First-principles data

Calculations on a surface Ta atom (bonded to 10 Ta, and to 2 Cl of the adsorbate; 0.1 Å above the adsorbate-free surface's top heavy atom; one of 2 alike) beside reacted TaCl5 (split into Cl3Ta (on Ta) and 2 × Cl (on Ta)) on clean Ta(110) surface (adsorption density 0.81 nm⁻²) with r2SCAN on r2SCAN+rVV10 geometries (remark: other products may be lower) yield a Bader charge of Ta (ground state) of 0.12 e, a Bader charge of Ta (with the core hole, counting its charge) of -0.54 e and a range of the initial-state Ta 4f7/2 shifts over the like atoms (highest less lowest) of 0.14 eV.
Calculations on a surface Ta atom (bonded to 5 N, and to C of the adsorbate; 0.5 Å below the adsorbate-free surface's top heavy atom) beside reacted CH3F (split into CH3 (on Ta) and F (on Ta)) on distorted cubic TaN(100) without adsorbates (adsorption density 0.65 nm⁻²) with r2SCAN on r2SCAN+rVV10 geometries (remark: the thin slab distorts; the surface is metastable, as it has a lower form; other products may be lower) yield a Bader charge of Ta (ground state) of 1.99 e and a Bader charge of Ta (with the core hole, counting its charge) of 1.46 e.